{"formula": "Ni(001) deposited on InTaO4(010) (wolframite type)", "xc": "r2SCAN+rVV10", "remark": "this method failed a lab check: a work of adhesion's change between two substrates", "reversible work per unit area to separate the interface into two free surfaces [J/m²]": 1.85, "work of adhesion (lesser of the work of separation and twice the metal surface energy) [J/m²]": 1.85, "contact angle (CA) [deg]": 111}
{"formula": "tetragonal MoSi2(001) deposited on cubic ZnS(110)", "xc": "r2SCAN+rVV10", "remark": "this method failed a lab check: work of separation", "work per unit area to separate the interface into two free surfaces [J/m²]": 1.16}
{"formula": "hexagonal Ti(0001) deposited on rhombohedral InF3(01-12), fit 2", "xc": "r2SCAN+rVV10", "remark": "this method failed a lab check: work of separation", "work per unit area to separate the interface into two free surfaces [J/m²]": 4.14}
{"formula": "CaCu5-type ThIr5(0001) deposited on β-Li3Sb(111)", "xc": "r2SCAN+rVV10", "remark": "this method failed a lab check: work of separation", "work per unit area to separate the interface into two free surfaces [J/m²]": 2.59}
{"formula": "Pna21 MgSiN2(010) on Pna21 ZnSiN2(010)", "xc": "r2SCAN+rVV10", "work per unit area to separate the interface into two free surfaces [J/m²]": 4.84, "minimum interfacial distance [Å]": 1.75, "interfacial dipole [eV]": -0.963}
{"formula": "face-centered cubic Al(110) deposited on cubic ZnSe(110)", "xc": "r2SCAN+rVV10", "remark": "this method failed a lab check: work of separation", "work per unit area to separate the interface into two free surfaces [J/m²]": 0.755}
{"formula": "trigonal MgBr2(0001) deposited on rhombohedral Bi2Te3(0001)", "xc": "r2SCAN+rVV10", "work per unit area to separate the interface into two free surfaces [J/m²]": 0.177, "minimum interfacial distance [Å]": 3.79, "interfacial dipole [eV]": -0.0430}
{"formula": "hexagonal NiSb(0001) deposited on trigonal La2O3(0001)", "xc": "r2SCAN+rVV10", "remark": "this method failed a lab check: work of separation", "work per unit area to separate the interface into two free surfaces [J/m²]": 2.18}
{"formula": "A15 W(110) deposited on cubic perovskite KTaO3(110)", "xc": "r2SCAN+rVV10", "remark": "this method failed a lab check: work of separation", "work per unit area to separate the interface into two free surfaces [J/m²]": 1.92}
{"formula": "orthorhombic ScAlN2(110) [wurtzite (10-10)] deposited on monoclinic Zn3Mo2O9(001)", "xc": "r2SCAN+rVV10", "work per unit area to separate the interface into two free surfaces [J/m²]": 1.89, "minimum interfacial distance [Å]": 1.78, "interfacial dipole [eV]": -0.666}
{"formula": "hexagonal Ti2AlC(0001) deposited on trirutile ZnSb2O6(101)", "xc": "r2SCAN+rVV10", "remark": "this method failed a lab check: work of separation", "work per unit area to separate the interface into two free surfaces [J/m²]": 5.14}
{"formula": "Ag(111) deposited on Al-terminated Nb2AlC(0001) (211 MAX type)", "xc": "r2SCAN+rVV10", "reversible work per unit area to separate the interface into two free surfaces [J/m²]": 2.60, "work of adhesion (lesser of the work of separation and twice the metal surface energy) [J/m²]": 2.48, "contact angle (CA) [deg]": 0, "metal–substrate distance [Å]": 2.28}
{"formula": "Pm-3m ScAl3(110) on Cmc21 MoP2(111)", "xc": "r2SCAN+rVV10", "work per unit area to separate the interface into two free surfaces [J/m²]": 2.52, "minimum interfacial distance [Å]": 2.34, "work function of ScAl3 minus that of MoP2 [eV]": -1.36}
{"formula": "SiC(110) (F-43m) deposited on cubic CuCl(110)", "xc": "r2SCAN+rVV10", "work per unit area to separate the interface into two free surfaces [J/m²]": 1.80, "minimum interfacial distance [Å]": 1.94, "interfacial dipole [eV]": 0.0657}
{"formula": "tetragonal HgCdTe2(001) [zincblende (100)] deposited on monoclinic HfO2(11-1)", "xc": "r2SCAN+rVV10", "work per unit area to separate the interface into two free surfaces [J/m²]": 0.369, "minimum interfacial distance [Å]": 2.44, "interfacial dipole [eV]": 0.0530}
{"formula": "cubic LiBr(110) deposited on orthorhombic Sr2PdO3(001)", "xc": "r2SCAN+rVV10", "work per unit area to separate the interface into two free surfaces [J/m²]": 0.672, "minimum interfacial distance [Å]": 1.86, "interfacial dipole [eV]": 3.04}